Simulation summary

Q: What does PBE+U give for Mo3Sb7 in Im-3m (remark: in its own antiferromagnetic order)?
A: The net magnetic moment is 0.00 μB/atom.

Q: What does HSE06+D3 give for KAg2SbS3 in #2?
A: The calculated least direct gap is 2.53 eV.